DFT results

When Zr<sub>Ti</sub><sup>0</sup> in zirconium titanium silicide (ZrTiSi<sub>4</sub>) [#38] (30-atom supercell, referenced to the pure elements) is calculated with DFT-PBEsol, the formation energy is -0.09 eV. When V<sub>Ti</sub><sup>0</sup> in BaTiO<sub>3</sub> (barium metatitanate) [#35] ((110) biaxial strain ε = +2.4%, 30-atom cell, relative to the pure elements) is calculated with DFT-PBE, the formation energy is 13.44 eV. We ran rSCAN on a neutral Hf-on-W antisite in HfWN [P31m] (27-atom cell, from the pure elements) (remark: doubtful: it includes the strain energy of another functional's geometry) and found that its formation energy is -1.66 eV. When Li<sub>i</sub><sup>0</sup> in NbP (niobium monophosphide) [#109] (36-atom host supercell, P-rich regime) is calculated with DFT-PBE (remark: doubtful: it includes the strain energy of another functional's geometry), the formation energy is 1.23 eV. We ran DFT-PBE on V<sub>O</sub><sup>0</sup> (4-fold site) in Y<sub>2</sub>Hf<sub>2</sub>O<sub>7</sub> (yttrium hafnate) [#12] (33-atom supercell, referenced to the pure elements) (remark: doubtful: it includes the strain energy of another functional's geometry) and found that its formation energy is 6.53 eV. When V<sub>N</sub><sup>0</sup> in wurtzite indium mononitride [#186] (36-atom host supercell, N-rich regime) is calculated with WC (remark: doubtful: it includes the strain energy of another functional's geometry), the formation energy is 1.74 eV. When V<sub>Ta</sub><sup>0</sup> (site 3 of 3) in Ti-Ta-Al compound TiTaAl<sub>2</sub> [#38] (24-atom supercell, referenced to the pure elements) is calculated with DFT (LDA) (remark: doubtful: it includes the strain energy of another functional's geometry), the formation energy is 1.92 eV. When a neutral Al vacancy in Ga3AlAs4 [P3m1] (32-atom cell, from the pure elements) is calculated with DFT-PBE (remark: doubtful), the formation energy is 3.47 eV. When Ni<sub>Sn</sub><sup>0</sup> (10-fold site) in Zr-Pt-Ni-Sn compound Zr<sub>2</sub>PtNiSn<sub>2</sub> [#160] (24-atom supercell, referenced to the pure elements) is calculated with DFT-PBEsol, the formation energy is 3.54 eV. When C<sub>i</sub><sup>0</sup> in dhcp palladium [#194] (36-atom supercell, referenced to the pure elements) is calculated with DFT-PBEsol, the formation energy is 0.44 eV. We ran DFT-PBE on V<sub>Ge</sub><sup>0</sup> in strontium palladium germanide (SrPd<sub>2</sub>Ge<sub>2</sub>) [#139] (25-atom supercell, referenced to the pure elements) and found that its formation energy is 1.65 eV. When V<sub>Se</sub><sup>0</sup> (next to 3 Cd and 1 Zn) in Cd<sub>3</sub>Zn<sub>3</sub>S<sub>4</sub>Se<sub>2</sub> [#156] (36-atom supercell, referenced to the pure elements) is calculated with DFT (LDA) (remark: doubtful: it includes the strain energy of another functional's geometry), the formation energy is 2.81 eV.